Calculated properties

formula & space group & functional & Hill shear modulus [GPa] & Hill-averaged Young's modulus [GPa] & elastic constant C11 [GPa] & elastic constant C12 [GPa] & elastic constant C13 [GPa] & elastic constant C33 [GPa] \\
\hline
NdTaSbO & P4/nmm, No. 129 & SevenNet-l3i5 (machine-learned potential) & 24.22 & 67.03 & 128.0 & 117.9 & 83.62 & 92.31 \\